{"compound": "Al2YLaO6", "space_group": "No. 155", "system": "(1,1) superlattice", "method": "DFT (r2SCAN)", "computed electronic band gap [eV]": 5.31}